Simulation summary

DFT-r2SCAN gives Ag₈Cu (C2/m) a n(Cu 3d) per atom summed over filled states of 9.8, a centre of gravity of the occupied Cu 3d states with respect to the Fermi energy of -2.39 eV, a n(Ag 4d) per atom summed over filled states of 9.9 and a centre of gravity of the occupied Ag 4d states with respect to the Fermi energy of -4.81 eV.

r²SCAN shifted to the HSE06 gap predicts that NbCs₂O₄H (Cmc2₁) has a threshold energy for direct absorption of 1 per micrometer of 6.04 eV, a calculated E_onset − E_g of 0.69 eV, a threshold energy for direct absorption of 10 per micrometer of 6.42 eV, an α at 589 nm (direct transitions only) of 0.00 per μm and a photovoltaic efficiency limit of a 0.5 μm film from direct optical transitions of 0.0 %.